Calculated properties

## HfSn2C3 (space group P3m1, No. 156)
MACE-MPA-0 (machine-learned potential) results
energy of formation: 0.44 eV/atom

## SrPbCu2O2Se2 (space group P3m1, No. 156)
optPBE-vdW results
energy of formation: -1.08 eV/atom

## ZrW2S5Se (space group Cm, No. 8)
rVV10 results
energy of formation: -0.93 eV/atom

## SrYAgS3 (space group Cmcm, No. 63)
PET-OMat-S (machine-learned potential) results
energy of formation: -1.62 eV/atom

## TaNb2S2Se4 (space group P3m1, No. 156)
PET-OMat-S (machine-learned potential) results
remark: doubtful: it includes the strain energy of another functional's geometry
energy of formation: -0.87 eV/atom

## Cu6BSn2 (space group Fm-3m, No. 225)
DFT-PBEsol results
energy of formation: 0.16 eV/atom

## HfWS2Te2 (space group P3m1, No. 156)
hybrid DFT (HSE06) results
remark: doubtful: it includes the strain energy of another functional's geometry
energy of formation: -0.72 eV/atom

## Cs2ThPbSeS3 (space group Pm, No. 6)
SevenNet-0 (machine-learned potential) results
energy of formation: -1.38 eV/atom

## Mn3CdN (space group Pm-3m, No. 221)
PET-OMat-S (machine-learned potential) results
remark: not the ground state
energy of formation: -0.15 eV/atom

## SrVNiAs2 (space group I-4m2, No. 119)
MACE-MPA-0 (machine-learned potential) results
energy of formation: -0.70 eV/atom

## La3FeIn (space group P4mm, No. 99)
hybrid DFT (HSE06) results
energy of formation: 0.02 eV/atom

## Ta2PtAl3 (space group P3m1, No. 156)
r2SCAN-L results
energy of formation: -0.24 eV/atom

## KAgH3 (space group I4/mmm, No. 139)
WC results
remark: doubtful: it includes the strain energy of another functional's geometry
energy of formation: -0.03 eV/atom

## Zr4AlC2P (space group P-6m2, No. 187)
hybrid DFT (HSE06) results
energy of formation: -1.02 eV/atom

## CuIn (space group P6/mmm, No. 191)
PET-OMat-S (machine-learned potential) results
energy of formation: -0.01 eV/atom

## LaYAgCu (space group P4mm, No. 99)
DFT (LDA) results
remark: doubtful: it includes the strain energy of another functional's geometry
energy of formation: -0.19 eV/atom